Calculations on the (100) surface of LuCo2Ge2 (I4/mmm) (7.7 Å film) with HISS yield a density of states within about 0.2 eV of the Fermi energy of 0.391 states/eV per atom.